Simulation summary

[DD-r2SCAN] monoclinic HfO2 in P21/c, Hf-site vacancy next to a H interstitial, μ_tot(q = -2) = 1 μB, μ_tot(q = -3) = 0 μB (remark: one charge is never the lowest (negative U); the host also self-traps holes; such values missed their lab check): classical (Franck-Condon) emission energy for radiative hole capture at charge -3 = 0.72 eV, vertical optical transition energy for hole ionization at q = -2 = 3.80 eV
[DD-r2SCAN] wurtzite GaN in P63mc, Fe on Ga's site next to a vacancy of N, net spin 5 μB at charge +3 and 4 μB at charge +2, in a metastable form at charge +2 (remark: such values missed their lab check): vertical emission energy for radiative capture of an electron by the defect in charge state +3 = 2.08 eV, vertical optical transition energy for hole ionization at q = +3 = 1.61 eV
[HSE] low quartz (SiO2), Si-site Ge next to a H interstitial, μ_tot(q = 0) = 1 μB, μ_tot(q = -1) = 0 μB (remark: it has rearranged away from the named sites; one charge is never the lowest (negative U); such energies were too low in their lab check): vertical emission energy for radiative capture of an electron by the defect in charge state 0 = 1.45 eV, vertical absorption energy for exciting an electron from the defect at charge -1 to the conduction band = 4.88 eV, classical (Franck-Condon) emission energy for radiative hole capture at charge -1 = 2.95 eV, vertical optical transition energy for hole ionization at q = 0 = 6.38 eV
[HSE] monoclinic ZrO2 in P21/c, interstitial N, net spin 0 μB at charge +1 and 1 μB at charge 0, in a metastable form at charge +1 (remark: a lower electronic state was found; one charge is never the lowest (negative U); the host also self-traps holes; such energies were too low in their lab check): classical (Franck-Condon) emission energy for radiative hole capture at charge 0 = 0.41 eV
[DD-r2SCAN] alpha-quartz GeO2 in P3121, Mg on Ge's site, net spin 1 μB at charge -1 and 0 μB at charge -2 (remark: such values missed their lab check): vertical emission energy for radiative capture of an electron by the defect in charge state -1 = 2.10 eV, vertical absorption energy for exciting an electron from the defect at charge -2 to the conduction band = 4.93 eV, classical (Franck-Condon) emission energy for radiative hole capture at charge -2 = 2.89 eV, vertical optical transition energy for hole ionization at q = -1 = 5.72 eV
[HSE] 3C-SiC in F-43m, N interstitial, μ_tot(q = +2) = 1 μB, μ_tot(q = +1) = 0 μB (remark: the spin is unsure; such energies were too low in their lab check): vertical emission energy for radiative capture of an electron by the defect in charge state +2 = 1.28 eV, vertical optical transition energy for hole ionization at q = +2 = 0.95 eV
[DD-r2SCAN] tetragonal SrTiO3 in I4/mcm, Ti-site Al, μ_tot(q = +1) = 2 μB, μ_tot(q = 0) = 1 μB (remark: one charge is never the lowest (negative U); depends on the cell's size; may include a distortion of the host itself; such values missed their lab check): vertical emission energy for radiative capture of an electron by the defect in charge state +1 = 1.96 eV, vertical optical transition energy for hole ionization at q = +1 = 1.79 eV
[HSE] hexagonal La2O3 in P-3m1, La-site Cr, μ_tot(q = +2) = 1 μB, μ_tot(q = +1) = 2 μB (remark: such energies were too low in their lab check): vertical emission energy for radiative capture of an electron by the defect in charge state +2 = 2.60 eV, vertical absorption energy for exciting an electron from the defect at charge +1 to the conduction band = 5.11 eV
[r²SCAN] Si2N2O in Cmc21, Ti on Si's site, net spin 0 μB at charge 0 and 1 μB at charge -1 (remark: such energies were too low in their lab check): vertical emission energy for radiative capture of an electron by the defect in charge state 0 = 0.82 eV, vertical absorption energy for exciting an electron from the defect at charge -1 to the conduction band = 2.62 eV, classical (Franck-Condon) emission energy for radiative hole capture at charge -1 = 3.00 eV, vertical optical transition energy for hole ionization at q = 0 = 4.81 eV
[HISS] β-Si3N4 in P63/m, C on Si's site next to C on Si's site, net spin 0 μB at charge 0 and 1 μB at charge -1, in a metastable form at charge 0 (remark: one charge is never the lowest (negative U); the pair isn't bound at some charges; such values missed their lab check): vertical emission energy for radiative capture of an electron by the defect in charge state 0 = 2.34 eV, vertical absorption energy for exciting an electron from the defect at charge -1 to the conduction band = 4.34 eV, classical (Franck-Condon) emission energy for radiative hole capture at charge -1 = 2.28 eV, vertical optical transition energy for hole ionization at q = 0 = 4.29 eV
[HISS] bixbyite In2O3, In-site Mo next to an In-site vacancy, at In sites with 6 O neighbors (average 2.18 Å) and 6 O neighbors (average 2.19 Å), spin moment 1 μB in the +1 charge state and 0 μB in the 0 charge state (remark: one charge is never the lowest (negative U); the host also self-traps holes; such values missed their lab check): classical (Franck-Condon) emission energy for radiative hole capture at charge 0 = 0.32 eV, vertical optical transition energy for hole ionization at q = +1 = 2.89 eV
[HSE] α-Al2O3, Al-site Ge next to an O-site vacancy, net magnetization 0 μB (q = +3), 1 μB (q = +2), metastable geometry for q = +3 (remark: one charge is never the lowest (negative U); the pair isn't bound at some charges; such energies were too low in their lab check): vertical emission energy for radiative capture of an electron by the defect in charge state +3 = 4.07 eV, vertical absorption energy for exciting an electron from the defect at charge +2 to the conduction band = 7.50 eV, classical (Franck-Condon) emission energy for radiative hole capture at charge +2 = 0.61 eV, vertical optical transition energy for hole ionization at q = +3 = 4.04 eV